Task: estimate the HSE06 hybrid DFT result for Y on S's site in free-standing monolayer 2H-WS2 (remark: such sites, shapes and spins missed their lab check).
Answer: d$_{NN}$(Y–W), q = -1 2.90 Å and Y Bader charge, charge state -1 1.50 e